{"compound": "La₁₂AgAl₃", "space_group": "P4/mmm", "system": "Ga atom occupying an Al lattice site (GaAl) (site 2 of 2), site fraction 1/6", "method": "DFT-r2SCAN", "lattice parameter a [Å]": 4.968, "c [Å]": 20.01, "⟨d⟩ from the doped site to its 12 NNs [Å]": 3.501, "change in cell volume per atom [%]": -0.378}